Simulation summary

HISS predicts that nitrogen on the oxygen site near the interface of a-HfO2 on a-InGaZn4O7 (6.5 Å into the amorphous InGaZn4O7 from interface 2, at a site bonded to 1 Ga + 1 In + 2 Zn) (remark: one site in one model; shallow levels aren't counted; includes a wider rearrangement of the stack; a more oxidized form may be more stable) has a stable charge state at the VBM of amorphous InGaZn4O7 of 5 e and an equilibrium charge state at EF = EC in a-InGaZn4O7 of -1 e.